[DFT-HSE06] HfNbCu (P4/nmm), on the lattice of HfMoCu: computed energy band gap = 0.00 eV